First-principles data

We ran r²SCAN on Al(N₃)₃ (aluminum azide) in R3̄ and found that its net spin moment is 0.00 Bohr magnetons per atom.

When Nb4Si in P4/nmm is calculated with r²SCAN, the net spin moment is 0.00 Bohr magnetons per atom.

We ran r2SCAN+rVV10 on Zn₂SeS in Pca2₁ and found that its net spin moment is 0.00 Bohr magnetons per atom.

When Ta₂Ir₅Si in P4̄m2 is calculated with r²SCAN, the net spin moment is 0.00 Bohr magnetons per atom.

When CrFeAl in P4/nmm is calculated with r²SCAN, the net spin moment is 0.00 Bohr magnetons per atom.

We ran r2SCAN+U on olivine manganese orthogermanate and found that its net spin moment is 0.00 Bohr magnetons per atom.

We ran r²SCAN on YSc₅Fe₁₀Be₂ in Imm2 (remark: the magnetic order is undecided) and found that its net spin moment is 0.92 Bohr magnetons per atom.

We ran r²SCAN on LaMnNi2 in P4/mmm and found that its net spin moment is 0.06 Bohr magnetons per atom.

When Cu₂GeO₄ in I4₁/a is calculated with r2SCAN+U, the net spin moment is 0.00 Bohr magnetons per atom.

When Si₃S₇ in P2₁/c is calculated with r2SCAN+rVV10, the net spin moment is 0.00 Bohr magnetons per atom.

We ran r²SCAN on CaFeCuAs2 in I-4m2 and found that its net spin moment is 0.00 Bohr magnetons per atom.

We ran r²SCAN on SrAl₃B in Amm2 and found that its net spin moment is 0.00 Bohr magnetons per atom.

When NiAuTe in C2/m is calculated with r2SCAN+rVV10, the net spin moment is 0.00 Bohr magnetons per atom.

When PdIn in P2₁3 is calculated with GGA-PBEsol, the net spin moment is 0.00 Bohr magnetons per atom.

When Ba2SrPb2Sn4 in Cmmm is calculated with r2SCAN+rVV10, the net spin moment is 0.00 Bohr magnetons per atom.

We ran r²SCAN on Cu2TaO4 in P-1 and found that its net spin moment is 0.00 Bohr magnetons per atom.

When Ru₃Te₅ in Cmc2₁ is calculated with r2SCAN+rVV10, the net spin moment is 0.00 Bohr magnetons per atom.

When Mn₄B₃N in P6̄m2 is calculated with r²SCAN, the net spin moment is 0.00 Bohr magnetons per atom.

We ran r²SCAN on Al3SbO6 in Cmc21 and found that its net spin moment is 0.00 Bohr magnetons per atom.

We ran r2SCAN+rVV10 on Na₃LiCd₂Bi₂O in Immm and found that its net spin moment is 0.00 Bohr magnetons per atom.

When BeMnAlBO₆ in P2₁/c is calculated with r2SCANh, the net spin moment is 0.00 Bohr magnetons per atom.

When BaVSe₄ in P1 is calculated with r²SCAN, the net spin moment is 0.00 Bohr magnetons per atom.

When Cu₂P₂O₇ (copper pyrophosphate) in P1̄ is calculated with r2SCAN+rVV10, the net spin moment is 0.00 Bohr magnetons per atom.

We ran r²SCAN on Sc₂Ag₃Ge₃ in Imma and found that its net spin moment is 0.00 Bohr magnetons per atom.